| formula | space group | case | method | net spin moment [μ_B/atom] |
|---|---|---|---|---|
| Na₂CoSi₂O₆ | Fdd2 | - | PBE+U | 0.3 |
| CoNiSi | F-43m | - | LDA (VWN) | 0.3 |
| spinel CdCr₂O₄ | - | FM spin arrangement | HSE06 | 0.9 |
| L10-ordered MnGa | - | P = 6 GPa | AM05 | 1.2 |